C1 Ca1 Ge2 Mo2 (P4/mmm), neutral Ca_Mo, periodic cell with 24 atoms
functional: r2SCAN
mean outward shift of the defect site's first shell of neighbours: 0.101 Å
largest shift of a host atom: 0.109 Å